When Na3Zn4InF12 in Pm is calculated with HSE06, the computed bandgap energy is 3.73 eV.
When Al$_{4}$V$_{2}$O$_{9}$ in P$\bar{3}$c1 is calculated with HSE06, the computed bandgap energy is 2.62 eV.
We ran HSE06 on Lu$_{3}$Mg$_{2}$GaGe$_{2}$O$_{12}$ in I4$_{1}$/acd and found that its computed bandgap energy is 5.08 eV.
When Mo$_{2}$Tc$_{2}$C$_{3}$ in P$\bar{6}$m2 is calculated with r2SCAN, the computed bandgap energy is 0.00 eV.
When GeSi9 in R3m is calculated with HSE06+D3, the computed bandgap energy is 0.88 eV.
We ran HSE06 on Sr$_{3}$LuScO$_{6}$ in C2 and found that its computed bandgap energy is 5.20 eV.
We ran HSE06 on Bi$_{3}$AsO$_{6}$ in C2/m and found that its computed bandgap energy is 2.89 eV.
We ran HSE06 on Tl2Ti4O9 in P-1 and found that its computed bandgap energy is 3.72 eV.
We ran HSE06 on Na$_{2}$Li$_{9}$CuV$_{12}$O$_{36}$ in C2 and found that its computed bandgap energy is 1.99 eV.
When Sb$_{2}$TeSe$_{2}$ in R3m is calculated with G0W0 with spin-orbit coupling, the computed bandgap energy is 0.28 eV.
When Ba$_{4}$SrH$_{4}$(CN$_{2}$)$_{3}$ in R$\bar{3}$m is calculated with HSE06, the computed bandgap energy is 3.97 eV.
When NiP$_{4}$ in P2$_{1}$/c is calculated with r2SCAN, the computed bandgap energy is 0.00 eV.
We ran HSE06 on KScO2 in R-3m and found that its computed bandgap energy is 5.37 eV.
When Fe2RuAl2Si3 in P-1 is calculated with r2SCAN, the computed bandgap energy is 0.20 eV.
We ran r2SCAN+rVV10 on Pb$_{2}$Sc$_{5}$Ti$_{2}$N$_{6}$ in P6$_{3}$/mmc and found that its computed bandgap energy is 0.00 eV.
When orthorhombic Bi$_{2}$SiO$_{5}$ in Cmc2$_{1}$ is calculated with HSE06, the computed bandgap energy is 4.06 eV.
When AsTeS2 in P1 is calculated with r2SCAN+rVV10, the computed bandgap energy is 1.04 eV.
When Rb6PtTe2 in Immm is calculated with DD-r2SCANH with spin-orbit coupling, the computed bandgap energy is 3.36 eV.
We ran r2SCAN on Ni$_{2}$RhSi$_{6}$ in I4/mmm and found that its computed bandgap energy is 0.00 eV.
When BaBi2O6 in P-31m is calculated with HSE06, the computed bandgap energy is 2.95 eV. Measurements on it find an optical gap of 1.93 eV (diffuse reflectance).
When Na6Zn3(AsO4)4 in I-43d is calculated with HSE06, the computed bandgap energy is 5.00 eV.
When hexagonal Nd$_{2}$O$_{3}$ is calculated with HSE06 (remark: 4f levels left out), the computed bandgap energy is 5.26 eV. When it is measured, the band gap is 4.4 eV.
We ran r2SCAN+rVV10 on BaSrSi$_{4}$ in Pnma and found that its computed bandgap energy is 0.94 eV.
We ran revTPSS on Fe$_{4}$ZnAl$_{3}$ in I4/mmm and found that its computed bandgap energy is 0.00 eV.